First-principles data

Compound	Space group	Functional	Result
tetragonal SrScP	P4/nmm, tetragonal	r²SCAN+rVV10	magnitude of e²qQ/h at the Sc site 3.09 MHz; position of the highest-frequency peak in the scandium NQR spectrum 0.663 MHz; EFG V<sub>zz</sub> (P) 2.08 ×10²¹ V/m²; asymmetry parameter η of the P EFG tensor 0.00
tetragonal ordered Zr<sub>0.5</sub>Ti<sub>1.5</sub>Mo	P4/mmm, tetragonal	r2SCAN meta-GGA	absorptive part of the interband relative permittivity at 3 eV 17; absorptive part of the interband relative permittivity at 5 eV 11
C5H7Cl2N5O	Pnma	r²SCAN + SOC	valence-band spin splitting 0.00 meV; valence-band spin-splitting strength α<sub>v</sub> 0.00 eV Å; energy separation of the spin-split conduction bands 0.00 meV; spin-splitting strength α in the conduction band 0.00 eV Å
hexagonal SrCuOSe	P6<sub>3</sub>mc, hexagonal	HSE06 hybrid DFT	highest Cu on-site moment magnitude within atom-centered spheres 0.57 Bohr magnetons; highest O on-site moment magnitude within atom-centered spheres 0.18 Bohr magnetons; highest Se on-site moment magnitude within atom-centered spheres 0.11 Bohr magnetons
orthorhombic RbLuZnS<sub>3</sub>	Cmcm, orthorhombic	r²SCAN+rVV10	effective mass of electrons 0.59 m0
tetragonal Sr<sub>3</sub>Co<sub>2</sub>O<sub>4</sub>Cl<sub>2</sub>	I4/mmm, tetragonal	r²SCAN+U	m* of holes parallel to the (001) plane 0.66 m0
monoclinic ScZrGaAl	P2/m, monoclinic	r2SCAN meta-GGA	magnitude of e²qQ/h at the Zr site 16.8 MHz; position of the highest-frequency peak in the zirconium NQR spectrum 4.86 MHz; EFG V<sub>zz</sub> (Ga) -8.06 ×10²¹ V/m²; asymmetry parameter η of the Ga EFG tensor 0.15; magnitude of e²qQ/h at the Ga site 33.3 MHz; position of the highest-frequency peak in the gallium NQR spectrum 16.7 MHz
C3H10Br3NSn	P21	r²SCAN+rVV10	ΔH<sub>f</sub> -0.38 eV per atom
rhombohedral La<sub>6</sub>CoIr<sub>2</sub>Pt	R3, rhombohedral	r2SCAN meta-GGA	shortest La–Co distance 2.78 Å; shortest La–Ir distance 2.89 Å; shortest La–Pt distance 2.97 Å
monoclinic Cu<sub>2</sub>ZrSe<sub>2</sub>S	C2/m, monoclinic	r2SCAN meta-GGA	EFG V<sub>zz</sub> (Zr) -5.64 ×10²¹ V/m²; asymmetry parameter η of the Zr EFG tensor 0.15; magnitude of e²qQ/h at the Zr site 24.0 MHz; position of the highest-frequency peak in the zirconium NQR spectrum 7.16 MHz; EFG V<sub>zz</sub> (S) -7.23 ×10²¹ V/m²; asymmetry parameter η of the S EFG tensor 0.22
La2AgGa3Al4	P-4m2	r2SCAN meta-GGA	resistivity × MFP, worst axis 73.3 ×10⁻¹⁶ Ω m²
orthorhombic CaIn<sub>2</sub>Sn<sub>2</sub>	Cmcm, orthorhombic	r2SCAN meta-GGA	volume-normalized absorption cross section of a small nanosphere in water (400–700 nm) 8.5 μm²/μm³; volume-normalized absorption cross section of a small nanosphere in water (700–1350 nm) 2.0 μm²/μm³
monoclinic Mg<sub>16</sub>InAl<sub>12</sub>	Cm, monoclinic	r2SCAN meta-GGA	average Mg Bader charge 1.38 e; average In Bader charge -1.47 e; average Al Bader charge -1.72 e
hexagonal SrAuIn	P-62m, hexagonal	r2SCAN meta-GGA	N(E<sub>F</sub>) 0.53 per eV per atom
monoclinic BaGeS<sub>3</sub>	C2/m, monoclinic	r²SCAN+rVV10	shortest Ge–S distance 2.16 Å; shortest Ba–S distance 3.23 Å
tetragonal Sc<sub>3</sub>Pd<sub>2</sub>In	P4/mmm, tetragonal	r2SCAN meta-GGA	cell volume per atom 19.4 Å³/atom